{"formula": "Fe3Co2(0001) slab", "sg": "#166", "case": "slab thickness = 8.2 Å", "xc": "SevenNet-0 (machine-learned potential)", "surface energy [J/m2]": 2.24}
{"formula": "CdPbSSe", "sg": "R3m", "case": "(11-20) surface, 4.1 Å film", "xc": "PET-OMAD-S (machine-learned potential)", "surface energy [J/m2]": 0.23}
{"formula": "B2NP(11-20) slab", "sg": "#160", "case": "slab thickness = 5.8 Å", "xc": "PBE", "surface energy [J/m2]": -0.13}
{"formula": "β-platinous iodide(001) slab", "case": "slab thickness = 10.2 Å", "xc": "PBEsol", "surface energy [J/m2]": 0.47}
{"formula": "YTaC2(11-20) slab", "sg": "#166", "case": "slab thickness = 9.7 Å", "xc": "LDA", "surface energy [J/m2]": 2.79}
{"formula": "Fe", "sg": "Fm-3m", "case": "(001) surface, 8.5 Å film", "xc": "MACE-MPA-0 (machine-learned potential)", "surface energy [J/m2]": 2.26, "observed": "Fe (phase not stated): mean surface energy = 2.1 J/m² (generally measured just below melting point)"}
{"formula": "half-Heusler HfNiSi(110) slab", "case": "slab thickness = 4.0 Å", "xc": "PBEsol", "surface energy [J/m2]": 2.40}
{"formula": "In2CS(11-20) slab", "sg": "#156", "case": "slab thickness = 7.6 Å", "xc": "MACE-MPA-0 (machine-learned potential)", "surface energy [J/m2]": 0.54}